Calculated properties

A 2D slab of ordered Sc<sub>2</sub>Se<sub>0.5</sub>Te<sub>2.5</sub> was studied in GGA-PBE, where its EA equals 4.83 eV.